TiAl₃C (No. 123)
functional: r2SCAN
width of the hyperbolic range of photon energy: 0.00 eV
chroma C*: 3
lightness L*: 90
redness a*: -2
yellowness b*: 3
least plasma energy over polarisations: 5.57 eV

yttrium metaborate (YB₃O₆) (No. 29)
functional: r²SCAN+rVV10
static dielectric constant: 12

CaCo₂O₄ (No. 10), temperature: 300
functional: Boltzmann equation in PET-OMAD, on a structure that the potential relaxed and DFT didn't
share of the lattice thermal conductivity that is tunnelling between modes at 300 K by the Boltzmann equation in a learned potential: 1 %
share of the heat-carrying phonons' scattering that is by four-phonon collisions at 300 K by the Boltzmann equation in a learned potential: 4 %
free path beyond which half of the heat is carried at 300 K by the Boltzmann equation in a learned potential: 23.7 nm

CsRb₂PtGe₄ (No. 59)
functional: r²SCAN+rVV10
formation energy: -0.3 eV/atom